Calculated properties

Calculations on the band of the torsion of OH bonded to Si (mixed with the bend of OH bonded to Hf; the lower in wavenumber of 2 such; one mode per cell) at the reacting site before the step O-Hf(C5H5)(OH)2* + H2O → O-Hf(OH)3* + CpH (earlier: HfCp(NMe2)3 binds at O-H and loses NMe2 as HNMe2, then H2O replaces the grafted group's NMe2 with OH, releasing HNMe2 (twice)) on SiO₂(101) (α-cristobalite, 4.9 single silanols/nm²) (1.6 nm² cell) with GGA-PBEsol (remark: not checked against measurements; less sure, as it couples to atoms that were held; rough, from few k-points) yield an in-plane IR intensity per cell (x + y) of 240 km/mol.